[r2SCAN] La1 Sc3 Si3 (#71): density = 3.95 g/cm³, energy above competing phases = 175 meV/atom, cohesive energy = 4.95 eV/atom, states at Fermi level = 0.61 per eV per atom
[r2SCAN+rVV10] Ir1 O5 W1 (#4): density = 9.67 g/cm³, cohesive energy = 6.01 eV/atom, states at Fermi level = 0.204 per eV per atom
[r2SCAN] La2 Mo2 O9 (#1): density = 5.49 g/cm³, energy above competing phases = 18 meV/atom, cohesive energy = 6.31 eV/atom
[r2SCAN+rVV10] O1 Se1 (#4): density = 4.43 g/cm³, energy above competing phases = 28 meV/atom, cohesive energy = 3.31 eV/atom
[r2SCAN] Cu2ScAlO4 (C2/c): density = 4.85 g/cm³, energy above competing phases = 45 meV/atom, cohesive energy = 5.75 eV/atom
[r2SCAN+rVV10] MgSO₄·4H₂O (#1): density = 2.12 g/cm³, energy above competing phases = 13 meV/atom, cohesive energy = 4.02 eV/atom; vs experimental value: MgSO4(H2O)4 (leonhardtite, P21/c): density = 2.0071 g/cm³ (X-ray density)
[r2SCAN] Ni1 V2 (#139): density = 7.05 g/cm³, cohesive energy = 4.70 eV/atom, states at Fermi level = 0.60 per eV per atom
[r2SCAN+rVV10] hexagonal NiSe (P63/mmc): density = 7.19 g/cm³, cohesive energy = 4.17 eV/atom; vs experimental value: density = 7.2 g/cm³ (hexagonal, 298 K); NiSe (phase not stated): cohesive energy = 728 kJ/mol (heats of formation)
[r2SCAN+rVV10] Fe1 Pd1 Sb6 (#201): density = 7.61 g/cm³, energy above competing phases = -18 meV/atom, cohesive energy = 3.42 eV/atom, states at Fermi level = 0.00 per eV per atom
[r2SCAN+rVV10] Cu2 Te1 (#63): density = 7.28 g/cm³, cohesive energy = 3.56 eV/atom, states at Fermi level = 0.408 per eV per atom; vs experimental value: Cu2 Te1 (hexagonal, P6/mmm): density = 7.27 g/cm³; Cu2 Te1 (phase not stated): cohesive energy = 3.18 eV per atom (heats of formation)
[r2SCAN+rVV10] Mo2 Se5 Sn1 (#4): density = 6.45 g/cm³, energy above competing phases = 21 meV/atom, cohesive energy = 4.29 eV/atom
[r2SCAN] B1 Cu2 Nb2 (#12): density = 8.33 g/cm³, energy above competing phases = 65 meV/atom, cohesive energy = 5.67 eV/atom, states at Fermi level = 0.39 per eV per atom
[r2SCAN+rVV10] Ge3 Se4 (#6): density = 5.12 g/cm³, energy above competing phases = 95 meV/atom, cohesive energy = 3.46 eV/atom, states at Fermi level = 0.12 per eV per atom
[r2SCAN+U] Ga2 Mo3 O12 (#122): density = 1.18 g/cm³
[r2SCAN] Fe1 Ir1 Ru1 (#156): density = 14.42 g/cm³, energy above competing phases = 168 meV/atom, cohesive energy = 5.99 eV/atom, states at Fermi level = 0.75 per eV per atom
[r2SCAN] Ba1 Fe2 N4 Ni2 (#15): density = 5.49 g/cm³, energy above competing phases = 85 meV/atom, cohesive energy = 4.69 eV/atom, states at Fermi level = 0.37 per eV per atom